{"formula": "Pb6B10O21", "sg": "P-1", "case": "hydrogen in an interstitial position", "xc": "r²SCAN with HSE06 band edges", "transition level above valence band (+1/-1) [eV]": 2.86, "transition level below conduction band (+1/-1) [eV]": 1.50}